N-modified Mo(110) (7.2 N nm⁻² added to the bare surface), recoil ejection of MoN from the surface, kick along the outward normal to the group MoN as a whole with ligands that it shared with its neighbours, which has 10 Mo-Mo, 1 Mo-N and 2 N-Mo bonds to the surface and whose Mo lies 1.01 Å below the highest atom, 0.84 nm² cell at 0 K, one trajectory after a recoil of 16.71 eV, the departing fragment being the kicked atoms with any ligands that hung on them, less any that have broken away
functional: r²SCAN molecular dynamics
departing fragment's kinetic energy normal to the surface at 92.17 fs: 4.99 eV
departing fragment's kinetic energy normal to the surface at 111.72 fs: 2.96 eV
departing fragment's kinetic energy normal to the surface at 132.5 fs: 4.18 eV
departing fragment's kinetic energy normal to the surface at 151.83 fs: 2.37 eV

gas-phase dissociation ScCp2Br → ScCp2 + Br
functional: r²SCAN-D4//ωB97X-D3(BJ)
remark: not checked against measurements
0 K bond dissociation energy: 4.44 eV

α-cristobalite SiO2(101) slab with single (Q3) silanols at a coverage of 4.9 nm⁻², C atom (in C4H13MoN2O; bonded to 3 H and N; one of 4 alike) of the adsorbed product of the step O-Mo(NMe2)3* + H2O → O-Mo(NMe2)2(OH)* + HNMe2 (earlier: Mo(NMe2)4 binds at O-H and loses NMe2 as HNMe2), coverage 0.61 per nm²
functional: HSE06 ΔSCF on r²SCAN+rVV10 geometries
remark: not checked against measurements; not fully relaxed in its magnetic state; the product may have lower forms
C 1s CLS vs. C bonded to 3 H and N in gaseous Mo[N(CH3)2]4: 0.42 eV

parallel-plate capacitor of wurtzite-type Al0.67Sc0.33N(0001) with both Mo(110) plates grounded, 8 cation planes thick, ordered alloy with zigzag chains of the rarer cation, bcc Mo strained to fit the film, abrupt single-domain model, with 1/3 H added for each outermost cation at its top interface, polarized toward the top interface, at the interface that the polarization points toward
functional: r²SCAN+rVV10
remark: not checked against measurements
areal density of contacts between scandium in the film and molybdenum in the electrode: 15.7 per nm²
min. contact length (film Sc to electrode Mo): 2.84 Å
average Sc(film)–Mo(electrode) contact distance: 3.55 Å

CH2CHCH adsorbed on Si-terminated MnP-type RhSi(011) (axes b < a < c) precovered with 6.3 Cl per nm², 1.58 nm² cell
functional: rev-vdW-DF2
remark: this method missed its lab check on clean surfaces
reaction energy of formation from gaseous CH4 and gaseous H2: 3.00 eV
adsorption energy penalty vs. the clean surface (positive = weaker binding): 0.44 eV

a-GaZnO (Ga:Zn = 1:5), O atom (bonded to 4 Zn at 1.95 to 2.01 Å), defect-free, quenched sample 3
functional: HSE06 on r²SCAN geometries
remark: such values missed their lab check; a learned potential made the glass
¹⁷O QCC (C_Q): -2.66 MHz

melt-quenched amorphous InGaZnO4 (quench rate 3 K/ps), O atom (bonded to 3 In and 1 Ga; 3.63 Å from the defect) at interstitial H (charge -1; as H on metal; nearest metals Zn at 1.6 Å, Ga at 1.7 Å, Zn at 3.0 Å, Ga at 3.2 Å and In at 3.3 Å)
functional: r²SCAN
remark: such values missed their lab check; a learned potential made the glass; usually not the lowest form at this charge
¹⁷O QCC (C_Q): 3.68 MHz
η (EFG): 0.20

NH* + O* → OH* + N* on the mixed cobalt–silicon-terminated (110) surface of CoSi2
functional: harmonic transition-state theory on RPBE//rev-vdW-DF2
log10 of the forward rate constant in s⁻¹ at 200 °C, per site at unit coverages: -3.0
log10 of the forward rate constant in s⁻¹ at 300 °C, per site at unit coverages: -0.3
log10 of the forward rate constant in s⁻¹ at 400 °C, per site at unit coverages: 1.6
log10 of the site-normalized backward rate constant in s⁻¹ at unit coverages, 300 °C: 12.7

YAl3N4 [No. 8], substitutional Li impurity at the Al site, an ordered alloy, on the 2a site with 4 N neighbours at a mean 1.95 Å, with the pure elements as reservoirs
functional: rev-vdW-DF2 with HSE06 band edges
remark: not checked against measurements
formation energy (EF = Eg/2): 3.43 eV
lowest-formation-energy charge state at midgap: -2 e

alpha-alumina, interstitial Ru atom, charge +3, spin 1/2, about C1 symmetry, nucleus: Al with 6 O at 1.85 to 1.99 Å, 3.37 Å from the atom with the most spin, the higher in isotropic coupling's size of 2 such
functional: r²SCAN on HSE06 geometries
spin density integrated over the atom's Voronoi cell: 0.004 electrons

HI on the Si/Ti-terminated (0001) surface of Ti5Si3
functional: RPBE//rev-vdW-DF2
remark: the same calculation in rev-vdW-DF2 missed its lab check on binding energies; the program warned about an electronic state; some starts fell apart, so it may be short-lived
Gibbs free energy change on adsorption (harmonic) at 200 °C and 10 Pa: 0.84 eV
Gibbs free energy change on adsorption (harmonic) at 300 °C and 10 Pa: 1.07 eV
Gibbs free energy change on adsorption (harmonic) at 400 °C and 10 Pa: 1.29 eV

amorphous tin zinc oxide (Sn:Zn = 2:1 in atomic ratio) with interstitial hydrogen, mean over sites, Fermi level at the conduction band minimum, against ½H2
functional: HISS
remark: a learned potential made the glass; not checked against measurements
formation energy in charge state +1: -0.61 eV
DFE in charge state -1 (hydride only in charge state -1): 1.04 eV

Ti at the coincidence interface of Rh(111) with N-terminated wurtzite AlN(000-1), substituting on the most open Rh site, one solute atom per 0.75 nm², matched at 4:3 surface cells, rotated by 30°, AlN strained by -0.1% and -0.1%
functional: r²SCAN
remark: not checked against measurements; an idealized interface, with no sites tried inside the AlN
solute binding energy relative to a substitutional site in bulk Rh, negative if bound: -0.98 eV

Ga2O3 in the amorphous phase, 72 Ga atoms, defect-free, quenched sample 5
functional: HSE06 on r²SCAN geometries
remark: such values missed their lab check; a learned potential made the glass
absolute gallium-71 quadrupolar coupling C_Q averaged over all gallium atoms: 17.4 MHz
mean absolute ⁷¹Ga C_Q of the 39 GaO4 sites: 19.1 MHz
mean absolute ⁷¹Ga C_Q of the 28 GaO5 sites: 15.8 MHz
mean absolute ⁷¹Ga C_Q of the 5 GaO6 sites: 12.5 MHz

HZO (HfZrO4) [No. 7], O monovacancy complexed with a substitutional Ga impurity at the Hf site, on the O site with 2 Hf + 1 Zr neighbours at a mean 2.11 Å, net spin 0 μB at charge -1 and 1 μB at charge -2
functional: r²SCAN + one-dimensional multiphonon theory with HSE06 coupling
remark: such values missed their lab check badly, and real capture can be far faster
electron trapping cross-section at room temperature, direct multiphonon mechanism, trap charge -1 before capture: 3.3e-18 cm²

a shorted capacitor of wurtzite Al0.67Sc0.33N (0001) between Ti-ended TiN(111) electrodes, 8 cation planes thick, ordered alloy with zigzag chains of the rarer cation, rock-salt TiN strained to fit the film, single domain, with In in place of all the outermost cations at its top interface, at the top electrode
functional: RPBE on r²SCAN+rVV10 geometries
remark: the same calculation in r2SCAN+rVV10 missed its lab check; the electrode is strained by up to 5.6%; an interface reacted; includes any change in the interface's bonding
change in electron barrier height on polarisation reversal (pointing away from the electrode minus towards it): 0.71 eV

CHOH/Ru(10-15) with 1.8 preadsorbed C6H5C2H5 per nm², 1.69 nm² cell, PhEt: ethylbenzene
functional: rev-vdW-DF2
remark: this method missed its lab check on clean surfaces
energy of formation from CH4(g), H2O(g) and H2(g): 0.89 eV

amorphous SiOₓ with x = 1.5 (modelled as Si44O66), reaction Si-Si + HCl → Si-Cl + H-Si of one molecule with one Si-Si bond, at one 2.37 Å bond picked as typical, with the attacked Si bonded to 3 O and 1 Si, and the leaving Si to 2 O and 2 Si at angles of 99°, 109° and 117° to the bond
functional: r²SCAN on r²SCAN+rVV10 geometries
remark: not checked against measurements; the glass is a bond-switching model
E(pre-reaction complex) − E(empty glass) − E(free molecule): 1.12 eV

a rearranged form of bare C54-TiSi2(001), after adsorbing 15.3 N per nm², 1.57 nm² cell
functional: RPBE//r²SCAN+rVV10
remark: a rebuilt layer, which a real surface needn't reach
Φ: 4.20 eV
work-function difference, modified minus unmodified surface: -0.10 eV

monoclinic hafnium oxide [No. 14], interstitial Li atom complexed with a substitutional Ti impurity at the Hf site, charge -1, spin 1, about C1 symmetry, nucleus: Hf with 7 O at 2.06 to 2.25 Å, 3.53 Å from the atom with the most spin
functional: DD-PBE0 on HSE06 geometries
spin density integrated over the atom's Voronoi cell: 0.004 electrons

Nb [Im-3m], free-standing 1.17 nm thick (110) film, 5 atomic layers, with 6.4 O atoms/nm² adsorbed in an ordered layer on the top face
functional: r²SCAN
remark: not checked against measurements
energy of adsorption per oxygen atom from 1/2 O2, negative when bound, neglecting zero-point vibrations: -4.66 eV

diffusion of the Al self-interstitial along the coincidence interface of RuAl(110) with Si-terminated 3C-SiC(111), matched at 13:20 surface cells, rotated by 16.1°, SiC strained by 0.8% and -1.3%
functional: RPBE
remark: the same calculation in r2SCAN missed its lab check; an idealized interface; the defect's lowest form includes an antisite, and might come apart
segregation energy relative to the same defect in bulk RuAl (negative = favourable): -3.22 eV

a-InZnO (In:Zn = 2:1), O atom (bonded to 3 In and 1 Zn; 2.97 Å from the defect) at interstitial H (charge -1; as a hydroxyl; nearest metals Zn at 2.4 Å, Zn at 2.6 Å, In at 2.7 Å, In at 2.8 Å and In at 2.8 Å)
functional: HSE06 on r²SCAN geometries
remark: such values missed their lab check; a learned potential made the glass; it may ionize in a larger cell; metals trap two of the electrons, and in HSE06 such forms are almost never as stable as charge +1
¹⁷O QCC (C_Q): 2.82 MHz

hydroxylated rutile SnO2(110) with 4.7 on-top OH and 4.7 bridging OH per square nanometre, reaction O-InEt2* + H2O → O-InEt(OH)* + C2H6 (co-reactant's ligand exchange; following O-H* + InEt3 → O-InEt2* + C2H6; the grafted In is bonded to one O and one OH of the surface), 1.29 nm² cell
functional: r²SCAN+rVV10
remark: sensitive to the slab's thickness
d(In-O) of the new bond, product: 2.07 Å
d(H-O) of the new bond, product: 1.00 Å

HfSSe stacked AbC BaC on a HfSe2 layer, its S side down and Se side up (S-Hf-Se), sites lettered from the bottom, anions in capitals, strained to a common lattice
functional: rev-vdW-DF2
remark: not checked against measurements; sensitive to the choice of valence shells
ΔE vs. AbC AcB stacking: -1.33 meV per unit cell
interlayer gap Δz between the interfacial atomic planes: 3.074 Å

gas-phase dissociative ionization e⁻ + Pt(CO)3(CNMe) → Pt(CO)2(CNMe) + CO⁺ + 2 e⁻, CNMe: methyl isocyanide
functional: ωB97M-V//ωB97X-D3(BJ)
remark: not checked against measurements
0 K thermochemical threshold energy: 14.78 eV

a-InGaZnO (In:Ga:Zn = 1:2:1), In atom (with a share of the trapped electrons; neighbours O at 2.13, 2.19, 2.23, 2.30 and 2.47 Å; nearest metal Zn at 2.66 Å; 2.08 Å from the defect) at an O vacancy (charge 0; the missing O was bonded to 2 In, 1 Ga and 1 Zn; nearest metals Zn at 1.7 Å, In at 2.1 Å, In at 2.1 Å, Ga at 2.5 Å and In at 3.3 Å)
functional: HSE06 ΔSCF on r²SCAN geometries
remark: not checked against measurements; a learned potential made the glass
In 3d core-level binding energy shift relative to the In average in the defect-free film: -0.82 eV

reaction Rh(MeCp)(chd)* → Rh(cyclo[C(CH2)CHCHCHCH])(chd)* + H* on Rh(111) precovered with 7.6 CO per nm², 1.57 nm² cell, chd: 1,3-cyclohexadiene
functional: r²SCAN+rVV10//rev-vdW-DF2
remark: the same calculation in rev-vdW-DF2 missed its lab check on clean surfaces' barriers; any barrier to entering the layer is left out; the slab's lower magnetic state isn't used
transition-state energy relative to the gas-phase reactant: -2.33 eV

fluorine on oxygen's site in a stack of monoclinic HfO2(010) sandwiched between TiN(001) electrodes with 7.5 more oxygen atoms per nm², 4.5 Å from the electrode's outer plane at interface 1, in the monoclinic HfO2, at a site bonded to 3 Hf, 9.4×10¹³ per cm²
functional: LAK
remark: one site in one model; includes a wider rearrangement of the stack; not checked against measurements
ΔEf at the gate-electrode Fermi level, F2 and O2 molecules as references: -0.52 eV

hydroxylated monoclinic ZrO2(-111), with 4.5 bridging OH per nm², reaction O-H* + Zr(NEt2)4 → O-Zr(NEt2)3* + HNEt2 (first ligand exchange), 1.33 nm² cell
functional: HSE06-D3(BJ)//r²SCAN+rVV10
remark: not checked against measurements
net energy change from isolated reactants to isolated products: -3.22 eV
overall reaction energy at the most favourable site found (isolated reactants → isolated products): -3.32 eV
reaction energy ΔEr before product desorption, referenced to the separated reactants: -3.05 eV

rutile (titanium dioxide), substitutional Ni impurity at the Ti site, net spin 2 μB at charge +2 and 1 μB at charge +1
functional: DD-r²SCAN
remark: the same atoms are lower as another defect; the spin is unsure; one charge is never the lowest (negative U); depends on the cell's size; the host itself traps this carrier about as well
(1+/2+) double donor level above the valence band: 0.46 eV
(1+/2+) double donor level below the conduction band: 3.01 eV

a-InGaZnO (In:Ga:Zn = 1:3:2), Ga atom (bonded to 4 O; 2.96 Å from the defect) at an O vacancy holding two H (charge 0; as two H on metals; the missing O was bonded to 2 Ga and 2 Zn; nearest metals Zn at 1.9 Å, Ga at 2.0 Å, Ga at 2.1 Å, Zn at 2.4 Å and Zn at 3.4 Å)
functional: HSE06 on r²SCAN geometries
remark: such values missed their lab check; a learned potential made the glass
⁷¹Ga C_Q: -19.4 MHz